At the PBE0-D3(BJ)/SMD//B3LYP-D4 level, the oxidation of the Si-Si bond in the silicon cluster model Si(OH)3-SiH3 by H2O2 in aqueous solution (microsolvated by 2 additional H2O, c(etchant) = 1 mol/L, oxidation in multiple steps) (remark: this method missed its lab check) shows a Gibbs energy of activation at 25 °C taken as the largest increase from the reactants or any preceding minimum of 78.2 kJ/mol and a log10 of the Eyring rate constant per bond (s⁻¹) at 25 °C and 1 M etchant of -0.9.
According to LC-ωPBE-D3(BJ)/SMD//B3LYP-D4, the aqueous cleavage of the Ge-Ge bond of Ge(GeH3)(OH)2-GeH3 (a cluster model of germanium) by two HF (3 further explicit waters, etchant at 1 mol/L, its parts already together, an alternative to the lowest path found, direct path with no adduct) (remark: this method missed its lab check; ωB97M-V's barriers for Ge and SiGe are far above those from measured etch rates) has a Gibbs energy of activation at 25 °C taken as the largest increase from the reactants or any preceding minimum of 166.3 kJ/mol.
According to PBE0-D3(BJ)/SMD//B3LYP-D4, the aqueous cleavage of the Si-O bond of SiF3-OSiH3 (a cluster model of SiO2) by H2SO4 (3 further explicit waters, etchant at 1 mol/L, its parts already together, associative path) (remark: this method missed its lab check) has a Gibbs energy of activation at 25 °C taken as the largest increase from the reactants or any preceding minimum of 68.4 kJ/mol and a base-10 logarithm of the per-bond Eyring rate in s⁻¹ at 25 °C and a pre-associated etchant concentration of 1 mol L⁻¹ of 0.8.
At the PBE0-D3(BJ)/SMD//B3LYP-D4 level, the reaction of water with Si(CH2SiH3)(OH)2–CH2SiH3 (model compound for SiC or SiCO) that cleaves the Si–C linkage in aqueous solution (neat H₂O, 3 added explicit H₂O, associative route other than the lowest-lying one located) (remark: this method missed its lab check) shows a Gibbs energy of activation at 25 °C taken as the largest increase from the reactants or any preceding minimum of 182.9 kJ/mol.
At the ωB97M-V/C-PCM//B3LYP-D4 level, the aqueous cleavage of the Si-C bond of Si(OH)3-CH2SiH3 (a cluster model of SiC or SiCO) by F⁻ (4 further explicit waters, etchant at 1 mol/L, associative path) (remark: this method missed its lab check) shows a Gibbs energy of activation at 25 °C taken as the largest increase from the reactants or any preceding minimum of 128.3 kJ/mol and a log10 of the Eyring rate constant per bond (s⁻¹) at 25 °C and 1 M etchant of -9.7.
According to ωB97M-V/C-PCM//B3LYP-D4, the H3PO4-assisted Si(OH)2F-NHSiH3 + H2O reaction (aqueous Si–N cleavage, silicon nitride cluster model) (3 additional explicit water molecules, 1 M etchant, associative pathway, not the lowest path found) (remark: this method missed its lab check; ωB97M-V's Si-N barriers are far below those from measured etch rates) has a Gibbs energy of activation at 25 °C taken as the largest increase from the reactants or any preceding minimum of 57.6 kJ/mol.
According to PBE0-D3(BJ)/SMD//B3LYP-D4, Si–N bond cleavage by HF2⁻ at Si(OH)2-NH in the Si(OH)2NH(SiH2NH) ring (silicon nitride cluster model) in aqueous solution (explicit solvation by 3 further H2O, 1 mol dm⁻³ etchant, direct mechanism involving no adduct, as an alternative to the lowest route found) (remark: this method missed its lab check; ωB97M-V's Si-N barriers are far below those from measured etch rates) has a Gibbs energy of activation at 25 °C taken as the largest increase from the reactants or any preceding minimum of 44.9 kJ/mol.
At the PBE0-D3(BJ)/SMD//B3LYP-D4 level, the aqueous cleavage of the Si-Si bond of SiF-Si at a corner of a ten-atom cage cut from silicon and capped with H, as on a (111) face (a cluster model of silicon) by F⁻ (3 additional explicit water molecules, 1 M etchant, associative pathway, not the lowest path found) (remark: this method missed its lab check) shows a Gibbs energy of activation at 25 °C taken as the largest increase from the reactants or any preceding minimum of 90.8 kJ/mol.
According to ωB97M-V/C-PCM//B3LYP-D4, the aqueous cleavage of the Ge-O bond of GeF3-OSiH3 (a cluster model of SiGe's oxide) by HF2⁻ (3 further explicit waters, etchant at 1 mol/L, associative path) (remark: this method missed its lab check) has a Gibbs energy of activation at 25 °C taken as the largest increase from the reactants or any preceding minimum of 45.4 kJ/mol and a log10 of the Eyring rate constant per bond (s⁻¹) at 25 °C and 1 M etchant of 4.8.
At the PBE0-D3(BJ)/SMD//B3LYP-D4 level, the breaking of the germanium–germanium bond in GeH(GeH3)(SiH3)-GeH3 (a molecular model of SiGe) by the F⁻ ion in water (1 M etchant, +3 explicit H2O, direct reaction, no adduct formed) (remark: this method missed its lab check; ωB97M-V's barriers for Ge and SiGe are far above those from measured etch rates) shows a Gibbs energy of activation at 25 °C taken as the largest increase from the reactants or any preceding minimum of 169.7 kJ/mol and a log10 of the Eyring rate constant per bond (s⁻¹) at 25 °C and 1 M etchant of -16.9.
According to ωB97M-V/SMD//B3LYP-D4, the aqueous cleavage of the Sn-O bond of Sn(OH)2F-OSn(OH)3 (a cluster model of SnO2) by HF with H3O⁺ (3 further explicit waters, etchant at 1 mol/L, its parts already together, an alternative to the lowest path found, a path on which the metal first binds the new group) (remark: this method missed its lab check; the vibrations don't confirm a saddle; the metal has fewer neighbors than in many solids, so may react far more easily than its film; the metal may hold too few waters; ωB97M-V's barriers on metals are below measured ones; forms with a further bridge, which can be much lower, were left out) has a Gibbs energy of activation at 25 °C taken as the largest increase from the reactants or any preceding minimum of 68.0 kJ/mol.
At the DLPNO-CCSD(T)/CBS//B3LYP-D4 plus ωB97M-V/SMD solvation level, the rupture of the Si–N linkage of Si(NH2)3–NHSiH3 (a molecular model of silicon nitride) by HF and H3O⁺ acting together in water (3 additional explicit water molecules, 1 M preassociated etchant, alternative associative pathway, not the lowest path found) (remark: this method missed its lab check; ωB97M-V's Si-N barriers are far below those from measured etch rates) shows a Gibbs energy of activation at 25 °C taken as the largest increase from the reactants or any preceding minimum of 69.7 kJ/mol.
At the PBE0-D3(BJ)/SMD//B3LYP-D4 level, the aqueous cleavage of the Ge-Si bond of Ge(OH)2F-SiH3 (a cluster model of SiGe) by water (3 further explicit waters, in pure water, associative path) (remark: this method missed its lab check; ωB97M-V's barriers for Ge and SiGe are far above those from measured etch rates) shows a Gibbs energy of activation at 25 °C taken as the largest increase from the reactants or any preceding minimum of 173.5 kJ/mol and a lg(k/s⁻¹) per bond from Eyring theory in pure H2O at 25 °C of -17.6.
At the PBE0-D3(BJ)/SMD//B3LYP-D4 level, the aqueous cleavage of the Ge-Ge bond of Ge(GeH3)(OH)2-GeH3 (a cluster model of germanium) by HCl (3 further explicit waters, etchant at 1 mol/L, its parts already together, an alternative to the lowest path found, direct path with no adduct) (remark: this method missed its lab check; ωB97M-V's barriers for Ge and SiGe are far above those from measured etch rates) shows a Gibbs energy of activation at 25 °C taken as the largest increase from the reactants or any preceding minimum of 127.5 kJ/mol.
At the r²SCAN-D4/SMD//B3LYP-D4 level, acid attack by aqueous H3O⁺ on the silicon nitride model cluster Si(NH2)(OH)2-N(SiH3)2 with hydrolysis of its Si–N bond (1 M etchant, 3 more waters treated explicitly, associative channel) (remark: this method missed its lab check; ωB97M-V's Si-N barriers are far below those from measured etch rates) shows a Gibbs energy of activation at 25 °C taken as the largest increase from the reactants or any preceding minimum of 28.5 kJ/mol and a log10 of the Eyring rate constant per bond (s⁻¹) at 25 °C and 1 M etchant of 7.8.
At the ωB97M-V/SMD//B3LYP-D4 level, the aqueous cleavage of the Zn-O bond of Zn(OH)(H2O)2-OIn(OH)2(H2O) (a cluster model of an oxide of In, Ga, Zn or Sn, such as IGZO or ITO) by oxalic acid (3 further explicit waters, etchant at 1 mol/L, an alternative to the lowest path found, a path on which the metal first binds the new group) (remark: this method missed its lab check; the vibrations don't confirm a saddle; the metal has fewer neighbors than in many solids, so may react far more easily than its film; the metal may hold too few waters; ωB97M-V's barriers on metals are below measured ones; forms with a further bridge, which can be much lower, were left out) shows a Gibbs energy of activation at 25 °C taken as the largest increase from the reactants or any preceding minimum of 44.8 kJ/mol.
According to PBE0-D3(BJ)/SMD//B3LYP-D4, the GeH(GeH3)2-H + HO2⁻ reaction (aqueous Ge–H oxidation, Ge cluster model) (1 further explicit water, etchant at 1 mol/L, one-step oxidation) (remark: this method missed its lab check; with so few waters the separated reactants lie too high, so the etchant seems too reactive; ωB97M-V's barriers for Ge and SiGe are far above those from measured etch rates) has a Gibbs energy of activation at 25 °C taken as the largest increase from the reactants or any preceding minimum of 107.2 kJ/mol and a log10 of the Eyring rate constant per bond (s⁻¹) at 25 °C and 1 M etchant of -6.0.
At the ωB97M-V/C-PCM//B3LYP-D4 level, Ge-Si bond breaking by OH⁻(aq) in SiGe modeled as a Ge(SiH3)2(OH)-SiH3 cluster (3 additional explicit water molecules, 1 M etchant, associative pathway, not the lowest path found) (remark: this method missed its lab check; rough, as a constrained structure stands in for a saddle; ωB97M-V's barriers for Ge and SiGe are far above those from measured etch rates) shows a Gibbs energy of activation at 25 °C taken as the largest increase from the reactants or any preceding minimum of 81.3 kJ/mol.
At the ωB97M-V/C-PCM//B3LYP-D4 level, the aqueous oxidation of the Si-Si bond of Si(SiH3)(SnH3)(OH)-SiH3 (a cluster model of SiGeSn) by HO2⁻ (microsolvated by 3 additional H2O, c(etchant) = 1 mol/L, oxidation in multiple steps) (remark: this method missed its lab check; a lower path may exist) shows a Gibbs energy of activation at 25 °C taken as the largest increase from the reactants or any preceding minimum of 50.4 kJ/mol and a log10 of the Eyring rate constant per bond (s⁻¹) at 25 °C and 1 M etchant of 4.0.
At the ωB97M-V/SMD//B3LYP-D4 level, HF-mediated Sc–O bond scission in the Sc2O3 model cluster Sc(OH)F(H2O)-OSc(OH)2(H2O) in water (3 additional explicit water molecules, 1 M etchant, pathway in which the metal first binds the incoming group) (remark: this method missed its lab check; the metal has fewer neighbors than in many solids, so may react far more easily than its film; the metal may hold too few waters; ωB97M-V's barriers on metals are below measured ones; forms with a further bridge, which can be much lower, were left out) shows a Gibbs energy of activation at 25 °C taken as the largest increase from the reactants or any preceding minimum of 43.5 kJ/mol and a log10 of the Eyring rate constant per bond (s⁻¹) at 25 °C and 1 M etchant of 5.2.
At the LC-ωPBE-D3(BJ)/SMD//B3LYP-D4 level, Sn-O bond breaking by OH⁻(aq) in SnO2 modeled as a Sn(OH)3-OSn(OH)3 cluster (4 additional explicit water molecules, 1 M etchant, hydrolysis) (remark: this method missed its lab check; the metal has fewer neighbors than in many solids, so may react far more easily than its film; the metal may hold too few waters; ωB97M-V's barriers on metals are below measured ones; forms with a further bridge, which can be much lower, were left out) shows a Gibbs energy of activation at 25 °C taken as the largest increase from the reactants or any preceding minimum of 43.8 kJ/mol and a log10 of the Eyring rate constant per bond (s⁻¹) at 25 °C and 1 M etchant of 5.1.
According to ωB97M-V/SMD//B3LYP-D4, the solution-phase oxidation by HO2⁻ of the Si–Ge linkage in SiH2F–GeH3 (a cluster mimicking SiGe, with water as solvent) (with 3 more explicit water molecules and 1 mol dm⁻³ etchant, oxidation in more than one step, not the most favourable route found) (remark: this method missed its lab check; rough, as a constrained structure stands in for a saddle; ωB97M-V's barriers for Ge and SiGe are far above those from measured etch rates) has a Gibbs energy of activation at 25 °C taken as the largest increase from the reactants or any preceding minimum of 46.9 kJ/mol.
At the PBE0-D3(BJ)/SMD//B3LYP-D4 level, hydrolytic scission, facilitated by aqueous H3PO4, of the silicon–nitrogen bond in SiH(NH2)2-NHSiH3 (a cluster representing hydrogen-rich nitride or polysilazane) (1 M etchant, 3 more waters treated explicitly, associative channel) (remark: this method missed its lab check; probably overstates the barrier, as another protonated group would leave first; ωB97M-V's Si-N barriers are far below those from measured etch rates) shows an overall free-energy barrier ΔG‡ (25 °C, largest climb from the reactants or any earlier minimum, even an off-pathway one) of 62.1 kJ/mol and a log10 of the Eyring rate constant per bond (s⁻¹) at 25 °C and 1 M etchant of 1.9.
According to LC-ωPBE-D3(BJ)/SMD//B3LYP-D4, Ge–H bond oxidation by peracetic acid (PAA) in water for the Ge(GeH3)2(SiH3)-H cluster model of SiGe (oxidation by a one-step mechanism, 1 mol dm⁻³ etchant, 3 explicit water molecules added) (remark: this method missed its lab check; B3LYP-D4 and ωB97M-V disagree, so the saddle may be misplaced; ωB97M-V's barriers for Ge and SiGe are far above those from measured etch rates) has a Gibbs energy of activation at 25 °C taken as the largest increase from the reactants or any preceding minimum of 138.8 kJ/mol and a log10 of the Eyring rate constant per bond (s⁻¹) at 25 °C and 1 M etchant of -11.5.